Relaxed structures from a DFT study of Si on Hf's site near the interface of Hf0.5Zr0.5O2/SiO2 on Si(001)

They can include metastable forms and reference structures, such as a clean host or a free molecule. Learned potentials proposed many of the starting structures, and made any amorphous part.

A periodic cell (H8Hf33O260Si245Zr32, charge -1, net moment 1 μB), relaxed in HSE06:
578
Lattice="10.8885 10.8885 0 -10.8885 10.8885 0 1.0861 -0.355 38.0228" pbc="T T T"
O -2.556 8.108 0.227
O -8.025 13.601 0.172
O 2.867 13.607 0.179
O -2.558 18.991 0.231
Si -1.413 9.26 0.267
Si -6.85 14.726 0.298
Si 4.04 14.735 0.305
Si -1.416 20.145 0.274
Si 1.601 1.716 0.424
Si 2.017 7.043 0.37
Si -6.772 9.382 0.443
Si 4.117 9.382 0.442
Si 1.606 12.61 0.429
Si 2.015 17.933 0.373
Si -3.671 6.964 0.504
Si -3.676 17.851 0.508
Si -1.701 3.565 0.629
Si -3.378 12.674 0.58
Si 7.515 12.679 0.581
Si -1.705 14.45 0.629
Si 0.254 8.136 1.549
Si -8.055 10.932 1.634
Si 2.836 10.934 1.634
Si 0.252 19.023 1.554
Si 3.03 5.449 1.721
Si -2.4 10.894 1.719
Si 8.485 10.895 1.72
Si -5.21 13.656 1.671
Si 5.681 13.659 1.672
Si 3.027 16.342 1.727
Si -2.57 5.376 1.813
Si -5.244 8.18 1.757
Si 5.643 8.18 1.76
Si -2.573 16.261 1.814
Si 0.109 2.748 1.864
Si 0.107 13.638 1.866
Si -1.091 6.784 3.002
Si -9.355 9.52 3.008
Si 1.534 9.521 3.005
Si -6.611 12.255 2.99
Si 4.279 12.257 2.989
Si -1.094 17.67 3.004
Si 1.566 4.146 3.074
Si -6.543 6.79 3.134
Si 4.345 6.787 3.133
Si -3.846 9.56 3.054
Si 7.04 9.56 3.056
Si 1.563 15.036 3.077
Si -1.101 1.279 3.198
Si -3.957 4.097 3.169
Si -1.102 12.168 3.2
Si -3.96 14.983 3.169
Si -2.535 2.694 4.444
Si 0.218 5.475 4.446
Si -7.973 8.178 4.395
Si -2.476 8.152 4.376
Si 2.916 8.177 4.392
Si -5.253 10.901 4.392
Si 5.635 10.902 4.392
Si -7.956 13.616 4.386
Si -2.537 13.582 4.446
Si 2.932 13.616 4.385
Si -2.478 19.039 4.377
Si -5.243 5.454 4.544
Si -10.63 10.821 4.502
Si 0.26 10.821 4.501
Si -5.244 16.341 4.544
Si 0.216 16.363 4.45
Si -1.151 4.077 5.778
Si 4.255 4.067 5.812
Si -3.827 6.822 5.808
Si 1.572 6.83 5.786
Si -6.599 9.53 5.769
Si -1.148 9.482 5.802
Si 4.289 9.529 5.766
Si -9.28 12.246 5.792
Si -3.904 12.237 5.79
Si 1.609 12.245 5.791
Si 6.986 12.237 5.786
Si -1.154 14.965 5.782
Si 4.254 14.956 5.81
Si -3.828 17.71 5.809
Si 1.571 17.719 5.788
Si -1.149 20.37 5.803
Si 0.215 2.713 7.137
Si 2.912 5.457 7.143
Si -5.223 8.176 7.143
Si 5.663 8.175 7.143
Si -2.522 10.869 7.121
Si 8.364 10.868 7.12
Si -5.251 13.602 7.15
Si 0.216 13.599 7.138
Si 5.639 13.601 7.144
Si 2.911 16.345 7.143
Si -2.493 5.433 7.168
Si 0.209 8.141 7.171
Si -7.935 10.892 7.167
Si 2.954 10.891 7.165
Si -2.496 16.322 7.171
Si 0.208 19.031 7.173
Si -1.171 1.345 8.478
Si -3.888 4.066 8.499
Si 1.562 4.099 8.496
Si -6.591 6.794 8.495
Si -1.141 6.788 8.542
Si 4.296 6.794 8.497
Si -9.316 9.514 8.503
Si -3.858 9.53 8.509
Si 1.574 9.513 8.502
Si 7.028 9.529 8.51
Si -1.169 12.232 8.481
Si 4.317 12.249 8.53
Si -6.576 12.252 8.535
Si -3.888 14.955 8.506
Si 1.562 14.985 8.497
Si -1.144 17.679 8.545
Si 0.172 10.849 9.834
Si 11.056 10.852 9.833
Si 2.956 13.653 9.844
Si 2.949 2.769 9.85
Si 0.211 5.423 9.894
Si 5.645 5.429 9.869
Si -7.935 8.165 9.861
Si -2.519 8.156 9.884
Si 2.952 8.165 9.864
Si 8.365 8.158 9.889
Si -5.192 10.896 9.877
Si 5.693 10.891 9.879
Si -2.538 13.579 9.86
Si 8.345 13.576 9.855
Si 0.21 16.311 9.893
Si 5.648 16.316 9.864
Si 1.553 1.363 11.084
Si 1.567 12.246 11.078
Si -1.207 4.062 11.196
Si -3.9 6.794 11.224
Si 1.587 6.804 11.225
Si 6.985 6.795 11.23
Si -6.532 9.516 11.203
Si 4.354 9.512 11.21
Si -1.202 14.952 11.206
Si 1.589 17.69 11.219
Si 4.312 4.092 11.283
Si -1.178 9.515 11.269
Si 9.706 9.523 11.27
Si -3.86 12.233 11.293
Si 7.026 12.228 11.293
Si 4.319 14.976 11.277
Si 0.154 2.631 12.445
Si 2.964 10.95 12.415
Si -7.92 10.959 12.403
Si 0.182 13.522 12.437
Si -2.554 5.433 12.576
Si 2.961 5.504 12.622
Si 0.22 8.149 12.59
Si -5.206 8.158 12.636
Si 5.676 8.154 12.646
Si -2.556 16.325 12.584
Si 2.968 16.388 12.611
Si 0.222 19.042 12.576
Si -2.552 10.831 12.694
Si 8.328 10.831 12.705
Si -5.208 13.608 12.666
Si 5.675 13.597 12.666
Si 1.509 4.031 13.703
Si -9.216 9.583 13.739
Si 1.538 14.913 13.713
Si 1.668 9.579 13.761
Si -1.167 6.786 13.931
Si -6.612 12.195 13.928
Si -1.092 12.183 13.922
Si 4.276 12.183 13.937
Si -1.158 17.684 13.922
Si 9.769 12.191 13.954
Si -3.879 14.991 14.05
Si 7.015 14.982 14.035
Si -6.629 6.899 14.057
Si 4.252 6.902 14.077
Si -3.88 9.462 14.143
Si 7.001 9.458 14.152
Si 2.61 2.515 15.056
Si 0.022 5.147 15.083
Si 2.623 13.391 15.083
Si 0.044 16.049 15.062
Si 0.566 0.163 15.157
Si -2.19 2.932 15.241
Si -7.589 8.771 15.207
Si 3.281 8.764 15.243
Si -5.779 10.396 15.219
Si 5.101 10.385 15.239
Si 0.562 11.048 15.18
Si -2.155 13.819 15.185
Si -5.031 5.734 15.325
Si 5.854 5.751 15.355
Si -2.654 7.826 15.458
Si 8.249 7.83 15.46
O 1.563 1.379 15.579
O 1.559 12.267 15.594
O -1.048 14.949 15.646
O -1.063 4.048 15.693
O -3.835 6.75 15.766
O 7.074 6.749 15.77
H 0.81 5.781 16.161
H 0.823 16.677 16.15
O 3.003 3.347 16.39
O 3.038 14.19 16.429
O -2.674 13.021 16.51
O 0.33 10.243 16.586
H -5.501 10.814 16.622
H 5.39 10.818 16.635
O 8.122 13.067 16.572
O 0.341 21.125 16.56
O -8.348 8.674 16.684
O 2.506 8.664 16.71
O 5.148 16.216 16.726
O 5.132 5.412 16.77
O -1.973 8.097 16.928
O -1.946 18.993 16.927
Si 1.322 20.247 17.529
Si 1.298 9.36 17.571
O -4.453 14.343 17.778
Si 2.538 3.393 17.941
O -0.912 5.905 17.986
Si -3.033 13.586 17.988
Si 2.562 14.264 17.977
O 6.433 14.378 18.025
O -0.86 16.817 17.994
O 1.024 4.009 18.074
Si 7.815 13.541 18.096
O 1.045 14.877 18.068
Si -5.572 15.46 18.136
Si -1.111 7.506 18.185
O 0.34 8.22 18.202
Si 5.297 15.516 18.168
Si -1.066 18.409 18.172
O 0.39 19.105 18.177
O -1.696 14.398 18.446
O 2.546 1.899 18.52
O -1.704 3.441 18.541
O 3.81 4.158 18.619
O 2.624 12.791 18.604
O 3.795 15.103 18.645
Si -0.409 15.39 18.643
Si -0.44 4.493 18.651
O -8.927 10.254 18.71
O 1.963 10.261 18.734
O 7.419 12.295 19.036
O -3.407 12.413 19.002
O -4.976 5.608 19.297
O 6.002 5.367 19.351
Si -8.912 11.665 19.509
O -1.895 7.774 19.601
Si 2.032 11.654 19.578
O -1.8 18.733 19.599
O 0.439 1.196 19.857
O 0.501 12.114 19.892
O -4.275 10.135 20.004
O -0.206 4.761 20.216
O -0.187 15.614 20.213
O 6.453 10.107 20.283
Si -3.374 11.466 20.297
Si 7.413 11.436 20.416
O -1.797 11.115 20.509
O 9.01 11.104 20.582
Si -4.528 5.287 20.825
Si 6.136 8.583 20.892
O -8.034 11.594 20.853
Si -4.467 15.876 20.873
O 2.844 11.556 20.952
Si -0.583 1.025 21.078
O -3.098 4.599 21.082
Si -0.52 11.89 21.098
O -3.024 15.201 21.088
Si -1.654 8.033 21.192
Si -1.821 18.878 21.208
Hf -4.886 8.875 21.367
O -4.491 6.769 21.493
O -0.349 8.833 21.482
O -5.598 14.868 21.501
O 5.243 15.194 21.488
O 3.558 5.912 21.603
O 6.379 6.394 21.638
O -3.826 12.146 21.678
O 7.019 12.248 21.731
O 3.183 16.768 21.687
Zr -1.216 4.508 21.829
O 2.067 8.054 21.837
O -6.762 8.329 21.805
O 7.573 8.478 21.801
O -0.9 2.437 21.884
O 4.742 8.426 21.888
O -0.825 13.287 21.925
Zr -1.163 15.348 21.853
O -0.806 19.852 21.896
O -2.958 8.666 22.023
O -1.676 17.451 21.996
O -1.579 6.628 22.061
O 1.524 18.76 22.103
O 2.803 3.317 22.194
Si 3.941 4.454 22.22
Si 3.44 7.391 22.23
O 0.138 0.326 22.349
O 2.873 14.144 22.256
Si 3.857 15.406 22.255
O 0.105 11.122 22.381
Si 2.984 18.222 22.353
O -5.473 10.339 22.64
O 4.996 10.846 22.808
Hf -7.791 12.027 22.755
Hf 3.278 12.023 22.846
Zr 0.904 9.23 22.985
O 0.371 4.862 23.146
O 0.401 15.732 23.199
Zr 0.642 20.195 23.178
O -8.303 10.089 23.297
Zr 7.526 6.642 23.353
Zr -3.282 6.769 23.359
O 2.651 10.092 23.449
Hf -4.311 11.827 23.577
Hf 6.46 11.965 23.627
O -6.049 12.863 23.62
O 1.563 1.915 23.714
O -4.42 5.17 23.829
O 1.601 12.762 23.782
O 4.915 13.208 23.832
O 3.843 4.711 23.867
O 3.533 7.35 23.903
O 3.794 15.705 23.889
O -4.423 15.898 23.934
Hf -0.475 1.647 23.958
O -2.038 4.986 23.969
O -5.017 7.748 24.033
Hf -0.409 12.469 23.978
O -2.031 15.796 23.973
O 3.307 18.276 24.035
Zr 4.611 9.342 24.113
O -2.47 12.922 24.058
O 8.403 13.043 24.056
Hf 1.855 3.927 24.166
O 5.986 7.649 24.242
Zr -6.49 9.338 24.193
Hf 1.869 14.757 24.227
O 0.69 7.868 24.515
Zr -0.445 6.111 24.738
O 0.58 18.781 24.703
O -2.119 7.55 24.824
O 6.381 10.25 24.839
O -0.251 10.717 24.836
O 10.627 10.746 24.791
Zr -0.473 16.947 24.789
O -2.126 18.363 24.82
O -4.651 10.252 24.96
Zr 7.504 14.639 25.042
Hf 5.042 16.953 25
Hf 5.061 5.992 25.053
Zr -3.357 14.546 25.109
O -7.188 11.256 25.172
O 0.113 3.156 25.276
O 3.794 11.429 25.252
O 0.111 14.023 25.323
O 1.415 5.579 25.433
O 1.383 16.449 25.515
O -4.33 12.657 25.569
O 6.598 12.657 25.689
Zr -6.363 13.154 25.767
O 2.695 3.091 25.898
O 5.623 15.091 25.942
Hf 2.176 7.419 26.006
O 3.706 8.859 25.972
Zr 4.586 13.247 26.022
O 2.706 14.007 25.981
O -5.323 14.968 26.049
Hf 2.135 18.288 26.033
O -7.18 8.834 26.106
O -4.16 6.368 26.35
O 6.725 6.3 26.418
O 3.748 6.156 26.539
O 3.76 17.024 26.545
O -1.05 6.085 26.63
O -2.262 9.819 26.611
O 8.648 9.79 26.587
O -1.112 16.927 26.676
Hf -2.565 7.645 26.833
Hf 8.311 7.626 26.808
Hf -0.338 10.513 26.828
Hf 10.531 10.522 26.833
Zr -4.058 10.685 26.832
Zr 6.848 10.721 26.779
O 1.478 0.856 26.934
O 1.265 9.162 26.888
Zr 3.059 10.527 26.922
O 1.258 20.08 26.929
O -2.884 3.82 26.954
Zr -7.863 10.533 27.002
O 1.487 11.73 26.971
O -2.899 14.678 27.015
O -0.931 1.552 27.108
Hf 0.929 2.793 27.165
O -0.932 12.421 27.152
Hf 0.932 13.665 27.198
O -6.184 11.868 27.419
O 4.818 11.675 27.491
O -4.357 8.84 27.629
O 6.506 8.883 27.614
Zr -4.398 4.945 27.884
O 1.874 6.927 28.05
Zr -4.386 15.863 27.984
O -0.925 7.975 28.116
O 1.883 17.835 28.102
O -0.934 18.844 28.119
O -0.484 3.986 28.249
O -3.61 12.084 28.245
O 4.987 14.324 28.227
O 7.362 12.008 28.278
O -0.484 14.861 28.288
Hf -2.009 2.574 28.448
O 2.261 3.815 28.355
O 2.266 14.702 28.404
Zr 3.339 5.546 28.533
Hf -1.998 13.447 28.479
Zr 3.289 16.448 28.516
O -2.854 6.201 28.565
O -5.986 14.614 28.583
O -2.87 17.1 28.643
Hf -0.919 5.926 28.796
Hf -0.944 16.8 28.826
O -5.696 6.372 28.891
O 5.184 6.467 28.9
O 2.818 9.704 28.916
O -0.245 10.372 28.947
O 10.61 10.396 28.927
Zr 0.846 8.564 29.028
O -8.146 9.743 28.974
Zr 0.79 19.462 29.053
Zr 5.655 12.693 29.286
Zr -5.278 12.835 29.264
O 0.927 1.923 29.449
Hf -5.11 8.326 29.445
Hf 5.775 8.394 29.446
O 0.92 12.806 29.476
O -3.59 14.385 29.508
O 7.279 14.387 29.47
O -5.485 10.452 29.67
O 5.426 10.505 29.812
O -7.136 12.415 29.981
O 3.741 12.408 29.965
Hf 2.379 3.013 30.246
O 0.2 6.99 30.183
O 0.19 17.858 30.201
O 9.266 12.829 30.34
Hf 2.384 13.879 30.283
O 2.878 5.161 30.418
O -1.63 12.79 30.366
O 2.973 16.007 30.434
O -3.516 8.218 30.457
O 7.37 8.245 30.459
Hf -7.255 10.383 30.586
Hf 3.577 10.376 30.59
Zr 0.012 11.413 30.66
Zr 10.89 11.433 30.655
O -1.33 4.699 30.824
O -1.34 15.575 30.848
O -6.456 8.484 30.967
O 4.41 8.496 30.971
O 0.975 9.399 30.957
O 0.859 20.288 30.972
O -5.021 13.4 31.348
O 5.843 13.445 31.335
Zr -2.957 14.158 31.498
Zr 7.92 14.181 31.464
O 1.971 0.871 31.685
O 1.081 3.724 31.716
O 1.991 11.775 31.701
O 1.079 14.635 31.719
Si -0.287 4.53 32.032
Si -3.155 8.45 32.01
Si 7.717 8.456 32.016
O 3.536 3.433 32.109
Si -0.293 15.422 32.053
O -3.783 4.99 32.173
Hf 0.304 7.901 32.2
O 3.505 14.293 32.166
O -3.794 15.858 32.187
Hf 0.271 18.784 32.218
O 2.417 7.251 32.347
O -1.687 7.912 32.258
O 2.411 18.14 32.336
O -1.714 18.783 32.28
O -3.402 10 32.374
O 7.482 10.004 32.391
O -0.983 11.018 32.378
O 9.889 11.062 32.37
Zr 2.53 5.223 32.529
Zr 2.527 16.11 32.529
Si -6.052 13.524 32.599
Si 4.841 13.529 32.614
O 0.361 5.852 32.682
O -3.048 12.632 32.745
O 7.813 12.65 32.71
O 0.351 16.739 32.711
O -7.634 9.875 32.767
O 3.252 9.879 32.79
O -4.342 7.645 32.865
O 6.526 7.642 32.859
O 4.761 5.995 33.04
Hf -6.809 7.986 33.028
Hf 4.089 7.993 33.026
Si -2.456 11.164 33.013
Si 8.415 11.19 33.004
O -6.632 12.059 32.999
O 4.287 12.055 33.024
O 4.77 16.892 33.044
Si -8.128 11.391 33.068
Si 2.785 11.401 33.088
O -1.068 3.625 33.165
Si -4.475 5.996 33.192
Si 6.403 5.99 33.191
O -1.067 14.502 33.179
O -5.462 14.236 33.944
O 0.319 8.731 34.012
O 5.438 14.252 33.952
O 0.304 19.626 34.023
O 1.94 0.791 34.397
O 1.951 11.695 34.406
O 2.456 5.251 34.49
O 2.466 16.144 34.489
O -3.672 5.874 34.607
O -2.619 10.967 34.635
O 8.26 10.998 34.626
O -3.683 16.768 34.608
Si -0.869 3.461 34.816
Si -0.872 14.342 34.831
O 3.448 7.661 34.898
O 3.438 18.556 34.898
O 0.647 2.896 35.185
O 0.65 13.794 35.197
O -1.599 7.478 35.345
O 8.826 13.421 35.344
O 3.499 2.542 35.44
O -1.227 4.927 35.386
Si -0.107 8.158 35.444
O -2.055 13.397 35.354
O 3.503 13.451 35.45
O -1.247 15.806 35.395
O -1.605 18.361 35.353
Si 1.974 1.953 35.535
Si 2.477 6.502 35.514
Si 1.98 12.855 35.544
Si -5.766 13.696 35.463
Si 5.125 13.717 35.471
Si 2.474 17.392 35.516
Si -0.115 19.044 35.453
Si -2.374 6.077 35.569
Si -3.056 12.148 35.643
Si 7.832 12.17 35.645
O -4.664 12.486 35.598
O 6.223 12.505 35.614
Si -2.387 16.963 35.574
O 0.973 7.019 35.823
O 0.966 17.903 35.82
O -0.07 9.23 36.699
O -5.443 14.685 36.723
O 5.445 14.705 36.733
O -0.073 20.115 36.707
O 1.888 1.254 36.997
O 2.901 5.921 36.977
O 1.893 12.151 37.003
O 2.897 16.813 36.979
O -2.998 6.007 37.068
O 8.169 11.707 37.147
O -3.011 16.896 37.073
O -2.732 11.694 37.152
H -0.136 3.635 37.322
H -5.038 9.603 37.258
H 5.853 9.602 37.258
H -0.138 14.525 37.325
O -6.772 7.9 37.995
O 4.118 7.9 37.994
